Formula & Symmetry & System & Theory & Remark & Result \\
\hline
MnP-type ZrTe (001) surface & Pnma, orthorhombic & Te-terminated, with Zr beneath & r2SCAN & - & outer atoms move out from slab middle (Te) 0.23 Å \\
calcium vanadium nitride Ca₂VN₃ & C2/c, monoclinic & (010) surface, terminated by 2 Ca, with 2 N beneath & r2SCAN & - & outer atoms move out from slab middle (Ca) -0.18 Å \\
lanthanum nickel silicide LaNi₂Si₂ & I4/mmm, tetragonal & (001) surface, terminated by half a layer of La, with Si beneath & r2SCAN & - & work function 2.19 eV \\
cobalt tin antimonide Co₄SnSb₁₂ & Im-3, cubic & (110) surface, terminated by half a layer of Co₂Sb₂, with 2 Sb beneath & r2SCAN & - & tensile surface stress averaged over directions 0.6 N/m \\
m-HfO₂ & - & pair made of Hf-site Al and Hf-site Si (Al_Hf–Si_Hf) & HSE06 & some electrons of Al_Hf–Si_Hf(-3) may be the host's own; shallow levels aren't counted & lowest stable charge -3 e \\
CaZnSi₂O₆ clinopyroxene (11-1) surface & - & CaO-terminated, with SiO beneath, from the bulk band edges & HSE06 & - & ionization potential 7.13 eV \\
calcium chromium oxide CaCrO₄ & I4₁/amd, tetragonal & H at an interstitial site (Hᵢ) & DD-RSH-CAM & - & transition level above valence band (+1/0) 2.27 eV; transition level below conduction band (+1/0) 3.29 eV \\
indium molybdenum oxide InMoO₄ & Cmmm, orthorhombic & (010) surface, O-terminated, with InMoO₂ beneath & r²SCAN+U & - & surface energy 0.70 J/m² \\
barium magnesium molybdenum oxide Ba₂MgMoO₆ & Fm-3m, cubic & neutral Ba monovacancy (V_Ba), Ba-rich & r2SCAN & - & unrelaxed formation energy 10.57 eV; change of net moment 2 μB \\
tantalum nitride Ta₃N₅ & Cmcm, orthorhombic & Ta-site Ru (Ru_Ta), site 8f at 0 0.13 0.56 & HSE06 & - & zero phonon line (hole capture at charge -1) 1.21 eV; relaxation energy (hole capture at charge -1) 0.47 eV; mean phonon energy (hole capture at charge -1) 71 meV; lower bound on the Huang Rhys factor (hole capture at charge -1) 6.6; classical barrier to nonradiative capture (hole capture at charge -1) 0.30 eV; emission peak if radiative (hole capture at charge -1) 0.75 eV \\
Ba7CaIr2O12 & R32 & (11-20) surface, ending in 2 Ba over 2 O & r2SCAN & The ionisation energy lies outside the usual range, so it may be wrong & mean surface energy 0.75 J/m²; mean tensile surface stress averaged over directions 0.8 N/m \\
AgInS₁.₂₅Se₀.₇₅ & I-42d, tetragonal & randomly mixed alloy & HSE06 & - & calculated band gap with spin-orbit coupling 1.25 eV; calculated gap bowing 0.02 eV \\